Simulation summary

Q: What does HSE06 give for the Cd-Sn pair (Cd_Ga–Sn_Ga) in GaN (charge +1, spin 1/2, about Cs symmetry, nucleus: Ga with 4 N at 1.93 to 1.95 Å, 1.95 Å from the atom with the most spin) (remark: the isotropic part lacks core polarization)?
A: The gallium-69 hyperfine parameter along the principal axis of weakest coupling is -88.0 MHz, the ⁶⁹Ga principal hyperfine coupling constant (second largest in magnitude) is -92.1 MHz and the largest-magnitude principal value of the ⁶⁹Ga hyperfine tensor is -92.4 MHz.

Q: What does HSE06 give for a Zr-for-Ga substitution (Zr_Ga) in GaAs (charge 0, spin 1/2, about D2 symmetry, nucleus: Ga with 4 As at 2.44 to 2.45 Å, 8.04 Å from the atom with the most spin, mean of 4 alike) (remark: the isotropic part lacks core polarization)?
A: The gallium-69 hyperfine parameter along the principal axis of weakest coupling is 5.42 MHz, the ⁶⁹Ga principal hyperfine coupling constant (second largest in magnitude) is 5.48 MHz and the largest-magnitude principal value of the ⁶⁹Ga hyperfine tensor is 6.14 MHz.

Task: estimate the HSE06 result for the Ca-In pair (Ca_Ga–In_Ga) in β-Ga₂O₃ (charge 0, spin 1/2, on the Ga site with 6 O at a mean 2.00 Å and the Ga site with 6 O at a mean 2.00 Å, about C1 symmetry, nucleus: Ga with 6 O at 1.94 to 2.08 Å, 4.39 Å from the atom with the most spin) (remark: the isotropic part lacks core polarization).
Answer: gallium-69 hyperfine parameter along the principal axis of weakest coupling -7.43 MHz, ⁶⁹Ga principal hyperfine coupling constant (second largest in magnitude) -9.52 MHz and largest-magnitude principal value of the ⁶⁹Ga hyperfine tensor -9.79 MHz